First-principles data

Task: estimate the RPBE//rev-vdW-DF2 result for atomic H adsorbed on Mo(110) precovered with 4.6 CN per nm² (1.75 nm² cell) (remark: the same calculation in rev-vdW-DF2 missed its lab check on clean surfaces).
Answer: formation energy (against H2(g)) -0.37 eV

Q: What does HSE give for one Cl atom replacing one O atom in a-InGaZnO₄ cooled at a rate of 3 K ps⁻¹ (at an O site originally bonded to Ga at 1.84 Å, In at 2.06 Å, In at 2.12 Å, Fermi level at the conduction band minimum, against ½Cl2 and ½O2) (remark: a learned potential made the glass; not checked against measurements; one site in one model)?
A: The formation energy (charge +1) is 2.37 eV.

Task: estimate the RPBE result for the Ru vacancy on hcp Ru(11-21) (ideal cut) (remark: not checked against measurements; this ideal face wouldn't be stable in equilibrium).
Answer: formation energy (against the bulk) 0.14 eV

Q: What does r2SCAN+rVV10//rev-vdW-DF2 give for CCHCHC(O)CHC adsorbed on the Rh (111) facet (remark: the same calculation in rev-vdW-DF2 missed its lab check; the slab's lower magnetic state isn't used)?
A: The formation energy (against CH4(g), H2O(g) and H2(g)) is 7.26 eV.

Task: estimate the optB88-vdW//rev-vdW-DF2 result for BH₂ on B/Ir(111) at an B precoverage of 21.3 atoms/nm² (1.03 nm² cell) (remark: the same calculation in rev-vdW-DF2 missed its lab check on clean surfaces; the search may have missed a lower arrangement of the layer).
Answer: formation energy (against BH3(g) and H2(g)) -2.03 eV and change in adsorption energy from the clean surface (positive if weaker) 0.00 eV